First-principles data

We ran transition-state theory on rev-vdW-DF2//r2SCAN+rVV10 on the reaction O-[C3H9Si]* + AlMe3 → O-AlMe2* + [C3H9Si]Me (AlMe3 = trimethylaluminium) at a full inhibitor layer of (dimethylamino)trimethylsilane (bound by SiMe3(NMe2) + H* → SiC3H9* + C2H7N; 2.8 per nm²), less one molecule per cell, on amorphous SiO2 surface with an OH density of 4.1 nm⁻² (1.45 nm² supercell, gas pressure 10 Pa) (remark: not checked against measurements; one patch of a glass that a learned potential made; the slab has a lower form; with estimated vibrations) and found that its log10 of the rate constant of the reaction from the adsorbed state in s⁻¹ (250 °C) is -7.7. When the reaction [CHO2]* + Ru(EtCp)2 → EtCp* + [CHO2]Ru(EtCp) (Ru(EtCp)2 = bis(ethylcyclopentadienyl)ruthenium) at a full inhibitor layer of HCOOH (bound by HCOOH + NH2* → CHO2* + NH3; 4.3 per nm²) on amorphous Si3N4 with 4.3 NH2 and 4.3 NH per nm² (1.16 nm² cell, gas at 10 Pa) is calculated with transition-state theory on rev-vdW-DF2//r2SCAN+rVV10 (remark: not checked against measurements; a higher saddle may lie on the way; from a constrained structure, not a true saddle; its edge-sharing tetrahedra may be unusually reactive; one patch of a glass that a learned potential made; the slab has a lower form; with estimated vibrations), the log10 of the rate constant of the reaction from the adsorbed state in s⁻¹ (250 °C) is -26.3. We ran transition-state theory on rev-vdW-DF2//r2SCAN+rVV10 on the reaction [C6H15O3Si]* + Hf(OtBu)4 → OtBu* + [C6H15O3Si]Hf(OtBu)3* (Hf(OtBu)4 = tetrakis(tert-butoxo)hafnium) at a full inhibitor layer of trimethoxy(propyl)silane (bound by Si(nPr)(OMe)3 → SiC6H15O3* + ½ H2; 1.9 per nm²), less one molecule per cell, on Ru(0001) (clean surface) (1.57 nm² supercell, gas pressure 10 Pa) (remark: not checked against measurements; an unconfirmed saddle; with estimated vibrations) and found that its log10 of the rate constant of the reaction from the adsorbed state in s⁻¹ (250 °C) is -9.2. When the reaction O-H* + MoCl5 → O-MoCl4* + HCl at a full inhibitor layer of benzenethiol (bound by PhSH + OH* → C6H5S* + H2O; 2.7 per nm²), less one molecule per cell, on amorphous Al2O3 surface with an OH density of 7.2 nm⁻² (1.11 nm² supercell, gas pressure 10 Pa) is calculated with transition-state theory on HSE06-D3(BJ)//r2SCAN+rVV10 (remark: not checked against measurements; its electronic state is in doubt; one patch of a glass that a learned potential made; the slab has a lower form; with estimated vibrations), the log10 of the rate constant of the reaction from the adsorbed state in s⁻¹ (400 °C) is 1.5. When the reaction [C5H14NSi]* + HfCp(NMe2)3 → NMe2* + [C5H14NSi]Hf(C5H5)(NMe2)2* (HfCp(NMe2)3 = (cyclopentadienyl)tris(dimethylamido)hafnium) at a full inhibitor layer of (dimethylamino)trimethylsilane (bound by SiMe3(NMe2) → SiC5H14N* + ½ H2; 2.0 per nm²) on bare W(110) (1.48 nm² cell, gas at 10 Pa) is calculated with transition-state theory on rev-vdW-DF2//r2SCAN+rVV10 (remark: not checked against measurements; from a constrained structure, not a true saddle; with estimated vibrations), the log10 of the rate constant of the reaction from the adsorbed state in s⁻¹ (250 °C) is -21.4. We ran transition-state theory on HSE06-D3(BJ)//r2SCAN+rVV10 on the reaction O-H* + MoCl5 → O-MoCl4* + HCl at a full inhibitor layer of aniline (bound by aniline + OH* → C6H6N* + H2O; 4.2 per nm²) on amorphous HfO2 with 6.7 OH per nm² (1.19 nm² cell, gas at 10 Pa) (remark: not checked against measurements; one patch of a glass that a learned potential made; the adsorbed precursor is ionized, so this holds only at about one per cell; with estimated vibrations) and found that its log10 of the rate constant of the reaction from the adsorbed state in s⁻¹ (400 °C) is -6.3. We ran transition-state theory on rev-vdW-DF2//r2SCAN+rVV10 on the reaction Mo(NtBu)2(NMe2)2 → Mo(NtBu)2(NMe2)* + NMe2* (Mo(NtBu)2(NMe2)2 = bis(tert-butylimido)bis(dimethylamido)molybdenum) at a full inhibitor layer of trimethoxy(propyl)silane (bound by Si(nPr)(OMe)3 → SiC5H13O2* + CH2O* + ½ H2; 2.0 per nm²), less one molecule per cell, on Mo(110) (clean surface) (1.54 nm² supercell, gas pressure 10 Pa) (remark: not checked against measurements; from a constrained structure, not a true saddle; the inhibitors move aside, over an unknown barrier; the top may be a constrained point on the way into the layer; with estimated vibrations) and found that its log10 of the rate constant of the reaction from the adsorbed state in s⁻¹ (250 °C) is -11.5. When the reaction Mo(PhEt)2 → Mo(PhEt)* + PhEt* (Mo(PhEt)2 = bis(ethylbenzene)molybdenum) at a full inhibitor layer of acetylacetone (enol) (bound by Hacac → C5H7O2* + ½ H2; 3.4 per nm²) on pristine (100) surface of TiN (1.78 nm² supercell, gas pressure 10 Pa) is calculated with transition-state theory on rev-vdW-DF2//r2SCAN+rVV10 (remark: not checked against measurements; a surface atom is drawn up, over an unknown barrier; from a constrained structure, not a true saddle; with estimated vibrations), the log10 of the rate constant of the reaction from the adsorbed state in s⁻¹ (250 °C) is -65.0. We ran transition-state theory on optB88-vdW//r2SCAN+rVV10 on the reaction AsH3 → AsH2* + H* (opening one of the surface's Si-Si bonds) on Cl-passivated Si(100)-2×1 with each dimer atom bonded to one Cl (1.18 nm² supercell, gas pressure 10 Pa) (remark: r2SCAN+rVV10 missed its lab check on sticking probabilities; with estimated vibrations) and found that its log10 of the rate constant of the reaction from the adsorbed state in s⁻¹ (250 °C) is -8.1. When the reaction O-[C5H13O2Si]* + MoO2Cl2 → O-MoO2Cl* + [C5H13O2Si]Cl* at a full inhibitor layer of trimethoxy(propyl)silane (bound by Si(nPr)(OMe)3 + H* → SiC5H13O2* + CH4O; 2.3 per nm²), less one molecule per cell, on hydroxylated m-ZrO2(-111) with 4.5 bridging OH/nm² (1.33 nm² supercell, gas pressure 10 Pa) is calculated with transition-state theory on optB88-vdW//r2SCAN+rVV10 (remark: not checked against measurements; with estimated vibrations), the log10 of the rate constant of the reaction from the adsorbed state in s⁻¹ (400 °C) is -2.5. When the reaction O-H* + Mo(C6H6)2 → O-Mo(C6H6)(C6H6·H)* on Cu2O(100) with 5.6 bridging OH per nm² (a model of copper's native oxide) (1.43 nm² cell, gas at 10 Pa) is calculated with transition-state theory on rev-vdW-DF2//r2SCAN+rVV10 (remark: this method missed its lab check on sticking probabilities; a lower path may exist; with estimated vibrations), the log10 of the rate constant of the reaction from the adsorbed state in s⁻¹ (250 °C) is -0.6. We ran transition-state theory on rev-vdW-DF2//r2SCAN+rVV10 on the reaction [C4H4N]* + HfCp(NMe2)3 → NMe2* + [C4H4N]Hf(C5H5)(NMe2)2* (HfCp(NMe2)3 = (cyclopentadienyl)tris(dimethylamido)hafnium) at a full inhibitor layer of pyrrole (bound by pyrrole → C4H4N* + ½ H2; 4.0 per nm²), less one molecule per cell, on Cu(111) (clean surface) (1.48 nm² supercell, gas pressure 10 Pa) (remark: not checked against measurements; from a constrained structure, not a true saddle; with estimated vibrations) and found that its log10 of the rate constant of the reaction from the adsorbed state in s⁻¹ (250 °C) is 5.4.